Computed values

When GeO2, doped with 10^18.3 cm⁻³ Al, grown at 700 °C with anion share 0.9 and 10^−0.5 bar of hydrogen is calculated with r2SCAN (remark: hydrogen from H2 or its compound with the anion, whichever gives it the lower chemical potential), the Fermi level EF at room temperature is 0.105 eV, the acceptor ionization energy EA is 0.112 eV, the common logarithm of the solubility per cubic centimeter is 19.69 and the solute supersaturation Δμ is -0.488 eV.